Calculated properties

When an In atom (neighbours O at 2.15, 2.16, 2.25, 2.34 and 2.42 Å; H at 1.79 Å; nearest metal Zn at 3.06 Å; 1.79 Å from the defect) at an O vacancy holding one H (charge -1; as H on metal; the missing O was bonded to 1 In, 1 Ga and 1 Zn; nearest metals In at 1.8 Å, Zn at 1.9 Å, Ga at 2.1 Å, In at 2.7 Å and In at 3.5 Å) in InGaZnO₄ in the amorphous state is calculated with r2SCAN ΔSCF (remark: not checked against measurements; a learned potential made the glass; it may ionize in a larger cell; metals trap two of the electrons, and in HSE06 such forms are almost never as stable as charge +1; without the cell's charged background, about 0.2 eV higher per unit of positive charge), the ΔE_B(In 3d) with respect to the pristine-film In average is -0.28 eV.
When an In atom (neighbours O at 2.11, 2.13, 2.14, 2.17 and 2.30 Å; nearest metal Ga at 3.04 Å) in amorphous multicomponent oxide with In, Ga and Zn cations in a mole ratio of 2:2:1 (defect-free, melt-quenched sample 8) is calculated with HSE06 ΔSCF on r2SCAN geometries (remark: not checked against measurements; a learned potential made the glass), the ΔE_B(In 3d) with respect to the pristine-film In average is 0.53 eV.
When an In atom (neighbours O at 2.12, 2.15, 2.30, 2.33, 2.39 and 2.54 Å; H at 1.84 Å; nearest metal In at 3.14 Å; 1.84 Å from the defect) at an O vacancy holding two H (charge 0; as two H on metals; the missing O was bonded to 4 In; nearest metals In at 2.0 Å, In at 2.2 Å, In at 2.3 Å, In at 2.6 Å and In at 3.7 Å) in In₂O₃ in the amorphous state is calculated with HSE06 ΔSCF on r2SCAN geometries (remark: not checked against measurements; a learned potential made the glass), the ΔE_B(In 3d) with respect to the pristine-film In average is 0.25 eV.
When an In atom (neighbours O at 2.06, 2.07, 2.12, 2.14 and 2.34 Å; nearest metal Ga at 3.19 Å; 2.56 Å from the defect) at interstitial H (charge +1; as a hydroxyl; nearest metals Ga at 2.4 Å, In at 2.6 Å, In at 2.6 Å, In at 2.9 Å and In at 3.2 Å) in amorphous indium gallium oxide with an atomic In:Ga ratio of 1:1 is calculated with r2SCAN ΔSCF (remark: not checked against measurements; a learned potential made the glass; without the cell's charged background, about 0.2 eV higher per unit of positive charge), the ΔE_B(In 3d) with respect to the pristine-film In average is 0.73 eV.
We ran r2SCAN ΔSCF on an In atom (with a share of the trapped electrons; neighbours O at 2.14, 2.14, 2.39 and 2.46 Å; nearest metal Zn at 2.60 Å; 1.85 Å from the defect) at an O vacancy holding one H (charge -1; as H on metal; the missing O was bonded to 2 In and 2 Zn; nearest metals Zn at 1.6 Å, In at 1.9 Å, Zn at 2.3 Å, In at 2.8 Å and Zn at 3.5 Å) in amorphous multicomponent oxide with In, Ga and Zn cations in a mole ratio of 1:1:2 (remark: not checked against measurements; a learned potential made the glass; metals trap two of the electrons, and in HSE06 such forms are almost never as stable as charge +1; without the cell's charged background, about 0.2 eV higher per unit of positive charge) and found that its ΔE_B(In 3d) with respect to the pristine-film In average is -0.41 eV.
We ran r2SCAN ΔSCF on an In atom (with a share of the trapped electrons; neighbours O at 2.11, 2.11, 2.26 and 2.42 Å; nearest metal Ga at 2.74 Å; 1.66 Å from the defect) at an O vacancy holding one H (charge -1; as H on metal; the missing O was bonded to 3 In and 1 Ga; nearest metals Ga at 1.3 Å, In at 1.7 Å, In at 2.6 Å, In at 2.6 Å and In at 3.7 Å) in amorphous indium gallium oxide with an atomic In:Ga ratio of 3:1 (remark: not checked against measurements; a learned potential made the glass; metals trap two of the electrons, and in HSE06 such forms are almost never as stable as charge +1; without the cell's charged background, about 0.2 eV higher per unit of positive charge) and found that its ΔE_B(In 3d) with respect to the pristine-film In average is -0.63 eV.
When an In atom (neighbours O at 2.09, 2.10, 2.16, 2.18 and 2.25 Å; nearest metal In at 3.09 Å; 2.19 Å from the defect) at an O vacancy (charge +2; the missing O was bonded to 2 In and 1 Ga; nearest metals In at 2.2 Å, Ga at 2.9 Å, Zn at 3.2 Å, In at 3.4 Å and Ga at 3.8 Å) in amorphous multicomponent oxide with In, Ga and Zn cations in a mole ratio of 2:1:1 is calculated with LAK ΔSCF on r2SCAN geometries (remark: not checked against measurements; a learned potential made the glass; without the cell's charged background, about 0.2 eV higher per unit of positive charge), the ΔE_B(In 3d) with respect to the pristine-film In average is 0.47 eV.
We ran r2SCAN ΔSCF on HSE06 geometries on an In atom (bonded to 6 O at 2.06 to 2.42 Å; 0.1 Å into the amorphous InGaZnO4 from the interface) in a stack of model 2 of the amorphous SiO₂/amorphous InGaZnO₄ heterostructure (remark: atoms' shifts narrowly missed their lab check; one small model of the interface) and found that its core-level shift (CLS) of In 3d from its mean binding energy at interior sites of the amorphous InGaZnO₄ is -0.15 eV.